DFT results

Task: estimate the PET-OMat-S (machine-learned potential) result for NiTa₄ (space group I4/m, tetragonal).
Answer: E_form -0.01 eV atom⁻¹

Task: estimate the LDA result for Cu₆Ni (space group R3̄m, rhombohedral) (remark: doubtful: it includes the strain energy of another functional's geometry).
Answer: E_form 0.06 eV atom⁻¹